{"formula": "Eu2H3Br(11-20) surface", "sg": "No. 164", "case": "7.9 Å thick layer", "xc": "PBEsol", "highest spin moment of any atom [μB]": 6.660}
{"formula": "alpha-V2Cu3O8", "sg": "No. 2", "case": "beryllium replacing copper (5-fold site), 1 of 6 replaced", "xc": "r2SCAN", "highest spin moment of any atom [μB]": 0.707}
{"formula": "Mn2LaBaS5", "sg": "No. 123", "xc": "HSE12", "remark": "not the ground state", "highest spin moment of any atom [μB]": 4.261}
{"formula": "ReO2F3", "sg": "No. 14", "case": "chlorine replacing oxygen (site 2 of 2), 1 of 16 replaced", "xc": "rVV10", "remark": "doubtful: the result may have an error that comes from the set-up or the analysis", "highest spin moment of any atom [μB]": 0.402}
{"formula": "MnLa2MgO6", "sg": "No. 148", "xc": "LDA", "highest spin moment of any atom [μB]": 2.837}
{"formula": "Ni3MgF8", "sg": "No. 166", "case": "two-dimensional structure, 1-layer-thick film", "xc": "PBEsol+SOC", "highest spin moment of any atom [μB]": 1.654, "largest orbital moment magnitude on any atom [μB]": 0.164}
{"formula": "TiHfBr5I", "sg": "No. 8", "xc": "r2SCAN+D3(BJ)", "highest spin moment of any atom [μB]": 1.482}
{"formula": "double perovskite OsCuSr2O6", "xc": "HISS", "highest spin moment of any atom [μB]": 1.135}
{"formula": "zincblende BN", "case": "neutral fluorine interstitial defect, 54-site supercell", "xc": "r2SCAN", "remark": "doubtful", "highest spin moment of any atom [μB]": 0.568}
{"formula": "AlGa2In3P6", "sg": "No. 6", "case": "neutral indium vacancy (site 3 of 3), 24-site supercell", "xc": "r2SCAN", "highest spin moment of any atom [μB]": 0.196}
{"formula": "VZrSi2O7", "sg": "No. 5", "xc": "r2SCAN", "highest spin moment of any atom [μB]": 2.627}
{"formula": "Mn2K2RbF7", "sg": "No. 139", "xc": "r2SCAN", "remark": "not the ground state", "highest spin moment of any atom [μB]": 4.401}